Computed values

| Formula | System | Functional | Remark | Dissociation energy at 0 K [eV] |
|---|---|---|---|---|
| the gas-phase dissociation MnBr(CO)5⁻ → MnBr(CO)4⁻ + CO | - | ωB97M-V//ωB97X-D3(BJ) | not checked against measurements | 0.26 |
| gas-phase fragmentation of the VBr4⁻ anion to VBr3⁻ and atomic bromine | - | ωB97M-V//ωB97X-D3(BJ) | not checked against measurements; unsure, as CCSD(T) disagrees | 3.15 |
| gas-phase dissociation iPr-fmd⁺ (rearranged) → (CH3)2CHNCH⁺ + NiPr | parent molecule: the neutral radical of the N,N'-diisopropylformamidinato ligand | ωB97M-V//ωB97X-D3(BJ) | not checked against measurements | 4.04 |
| gas-phase fragmentation pathway [CrO]⁺ → [O]⁺ + Cr | - | ωB97M-V//ωB97X-D3(BJ) | not checked against measurements | 9.98 |